DFT results

* O$_{2}$PbPt (Imma): r2SCAN shifted to the HSE06 gap calculated absorption threshold measured from the band-gap energy 0.05 eV, E$_{onset}$ (direct absorption, α = 10/μm) 2.63 eV, optical absorption coefficient for vertical transitions at a wavelength of 589 nm 3.4 per μm, ideal PCE at 0.5 μm absorber thickness (direct transitions only) 23.3 %
* Ag$_{5}$Cl$_{12}$Pt (P$\bar{1}$): r2SCAN+rVV10 shifted to the HSE06 gap calculated absorption threshold measured from the band-gap energy 0.05 eV, E$_{onset}$ (direct absorption, α = 10/μm) 1.35 eV, optical absorption coefficient for vertical transitions at a wavelength of 589 nm 10 per μm, ideal PCE at 0.5 μm absorber thickness (direct transitions only) 31.1 %
* O$_{2}$PtRb$_{4}$ (R$\bar{3}$m): r2SCAN+rVV10 shifted to the HSE06 gap calculated absorption threshold measured from the band-gap energy 0.18 eV, E$_{onset}$ (direct absorption, α = 10/μm) 2.74 eV, optical absorption coefficient for vertical transitions at a wavelength of 589 nm 0.00 per μm, ideal PCE at 0.5 μm absorber thickness (direct transitions only) 13.7 %
* C$_{11}$H$_{9}$ClN$_{2}$O$_{4}$ (P$\bar{1}$): r2SCAN+rVV10 shifted to the HSE06 gap calculated absorption threshold measured from the band-gap energy 0.05 eV, E$_{onset}$ (direct absorption, α = 10/μm) 2.41 eV, optical absorption coefficient for vertical transitions at a wavelength of 589 nm 0.00 per μm, ideal PCE at 0.5 μm absorber thickness (direct transitions only) 17.7 %
* Ca$_{2}$CrMgN$_{4}$ (Pmn2$_{1}$): r2SCAN shifted to the HSE06 gap calculated absorption threshold measured from the band-gap energy 0.17 eV, E$_{onset}$ (direct absorption, α = 10/μm) 3.01 eV, optical absorption coefficient for vertical transitions at a wavelength of 589 nm 0.00 per μm, ideal PCE at 0.5 μm absorber thickness (direct transitions only) 7.0 %
* Bi$_{3}$InNa$_{4}$S$_{8}$ (R$\bar{3}$m): r2SCAN shifted to the HSE06 gap calculated absorption threshold measured from the band-gap energy 0.75 eV, E$_{onset}$ (direct absorption, α = 10/μm) 2.87 eV, optical absorption coefficient for vertical transitions at a wavelength of 589 nm 0.00 per μm, ideal PCE at 0.5 μm absorber thickness (direct transitions only) 5.4 %
* LiBi2RuO6 (P21/c): r2SCAN shifted to the HSE06 gap calculated absorption threshold measured from the band-gap energy 0.09 eV, E$_{onset}$ (direct absorption, α = 10/μm) 1.86 eV, optical absorption coefficient for vertical transitions at a wavelength of 589 nm 28 per μm, ideal PCE at 0.5 μm absorber thickness (direct transitions only) 28.1 %
* RbAgBiCl6 (C2): r2SCAN+rVV10 shifted to the HSE06 gap calculated absorption threshold measured from the band-gap energy 0.10 eV, E$_{onset}$ (direct absorption, α = 10/μm) 2.62 eV, optical absorption coefficient for vertical transitions at a wavelength of 589 nm 0.99 per μm, ideal PCE at 0.5 μm absorber thickness (direct transitions only) 17.5 %
* As$_{2}$Ce$_{3}$N$_{2}$ (C2/m): r2SCAN shifted to the HSE06 gap calculated absorption threshold measured from the band-gap energy 0.25 eV, E$_{onset}$ (direct absorption, α = 10/μm) 1.04 eV, optical absorption coefficient for vertical transitions at a wavelength of 589 nm 53 per μm, ideal PCE at 0.5 μm absorber thickness (direct transitions only) 19.1 %
* Cu$_{2}$SSe$_{2}$Zr (C2/m): r2SCAN shifted to the HSE06 gap calculated absorption threshold measured from the band-gap energy 0.30 eV, E$_{onset}$ (direct absorption, α = 10/μm) 2.12 eV, optical absorption coefficient for vertical transitions at a wavelength of 589 nm 9.5 per μm, ideal PCE at 0.5 μm absorber thickness (direct transitions only) 24.1 %
* ClO$_{4}$Rb$_{4}$ (P2/m): r2SCAN+rVV10 shifted to the HSE06 gap calculated absorption threshold measured from the band-gap energy 0.98 eV, E$_{onset}$ (direct absorption, α = 10/μm) 6.34 eV, optical absorption coefficient for vertical transitions at a wavelength of 589 nm 0.11 per μm, ideal PCE at 0.5 μm absorber thickness (direct transitions only) 5.9 %
* Cl$_{8}$CsCuMn$_{2}$ (P$\bar{3}$): r2SCAN+U+rVV10 shifted to the HSE06 gap calculated absorption threshold measured from the band-gap energy 0.12 eV, E$_{onset}$ (direct absorption, α = 10/μm) 1.02 eV, optical absorption coefficient for vertical transitions at a wavelength of 589 nm 11 per μm, ideal PCE at 0.5 μm absorber thickness (direct transitions only) 25.5 %